formula	space group	system	method	result
scandium oxide (Sc₃O)	R3̄c	La-on-Sc substitution (La_Sc), 1/24 substitution	DFT (r2SCAN)	DOS within ~0.4 eV of E_F 1.012 states/eV per atom
TiCo8	C2/m	-	DFT (PBEsol)	DOS within ~0.4 eV of E_F 1.155 states/eV per atom; degree of spin polarisation around E_F -52.75 %; largest local spin magnetic moment μ_spin 1.384 μ_B